Computed values

the nickel zinc silicide Ni9ZnSi2 (P4/mmm) was studied in DFT (r2SCAN), where its a-axis length equals 3.488 Å and its c equals 10.47 Å.
the calcium magnesium silicide CaMgSi (P4/nmm) was studied in hybrid DFT (HSE06), where its a-axis length equals 4.378 Å, its c equals 7.301 Å, its mass density equals 2.194 g cm⁻³, its mean nearest-neighbour distance equals 2.873 Å and its average bond length from Si to its 9 closest atoms equals 2.997 Å.
Within hybrid DFT (HSE06), Mg2Zn3SSe4 (Imm2) is found to have an a-axis length of 4.050 Å, a lattice constant b of 4.061 Å and a c of 28.81 Å.
the titanium telluride TiTe (I41md) was studied in DFT (r2SCAN), where its a-axis length equals 3.652 Å and its c equals 12.73 Å.
Within DFT (r2SCAN), intermetallic Pd5Ni (R32) is found to have an a-axis length of 4.696 Å, a c of 13.63 Å, a mass density of 11.31 g cm⁻³, a mean nearest-neighbour distance of 2.707 Å and a shortest interatomic distance of 2.703 Å.
TaNb6Ru7 (C2/m) was studied in DFT (r2SCAN), where its a-axis length equals 18.57 Å, its lattice constant b equals 4.387 Å, its c equals 5.457 Å, its mass density equals 10.84 g cm⁻³, its mean nearest-neighbour distance equals 2.618 Å and its angle between the a and c axes of the conventional cell equals 94.62 deg.
Within DFT (r2SCAN), substitutional aluminum on the copper site (Al_Cu) in CuH2O6Se2 (P21/c) (1 out of 4) (remark: not the ground state) is found to have an a-axis length of 5.681 Å, a lattice constant b of 7.416 Å, a c of 8.148 Å, a mean distance between the dopant and its 4 nearest neighbours of 1.874 Å and a relative change in mean atomic volume of -2.893 %.
Substitutional aluminum on the silicon site (Al_Si) (next to 6 Fe, 1 Ir and 6 Si) in iron iridium silicide Fe3IrSi4 (R3) (1 out of 16) was studied in DFT (r2SCAN), where its a-axis length equals 6.413 Å, its c equals 7.885 Å and its relative change in mean atomic volume equals 0.970 %.
Within DFT (r2SCAN), TaV2Ga (P4/mmm) is found to have an a-axis length of 3.204 Å and a c of 5.747 Å.
Ta substituting for Mo in SnW2MoS8 (P-6m2) (1 in 4) was studied in r2SCAN+D3(BJ), where its a-axis length equals 3.282 Å, its c equals 24.50 Å, its mean distance between the dopant and its 6 nearest neighbours equals 2.449 Å and its relative change in mean atomic volume equals 0.162 %.
Within DFT (r2SCAN), intermetallic PdCuAl2 (P4/mmm) is found to have an a-axis length of 4.249 Å and a c of 3.015 Å.
Within rVV10, Ge substituting for N (3-fold site) in HgCN2 (P21/c) (1 in 16) is found to have an a-axis length of 5.603 Å, a lattice constant b of 7.397 Å, a c of 7.009 Å, a mean dopant–nearest-neighbour distance of 1.977 Å and a relative change in mean atomic volume of 5.367 %.
Within DFT (r2SCAN), MgHf2In (P4/mmm) is found to have an a-axis length of 4.355 Å, a c of 4.477 Å, a mass density of 9.702 g cm⁻³, a mean nearest-neighbour distance of 3.079 Å and an average bond length from Hf to its 12 closest atoms of 3.108 Å.
Within DFT (r2SCAN), Cu3Se2Te2V (Cmm2) is found to have an a-axis length of 8.005 Å, a lattice constant b of 8.269 Å and a c of 5.733 Å.
Substitutional tin on the phosphorus site (Sn_P) in AlO4P (Cmcm) (1 out of 8) was studied in DFT (r2SCAN), where its a-axis length equals 5.182 Å, its lattice constant b equals 7.668 Å, its c equals 5.984 Å, its mean distance between the dopant and its 4 nearest neighbours equals 1.902 Å and its relative change in mean atomic volume equals 2.569 %.
Fe substituting for Co in CoNi3Al4 (P4/mmm) (1 in 8) was studied in DFT (r2SCAN), where its a-axis length equals 5.690 Å, its c equals 2.894 Å, its mean distance between the dopant and its 8 nearest neighbours equals 2.460 Å and its relative change in mean atomic volume equals 0.042 %.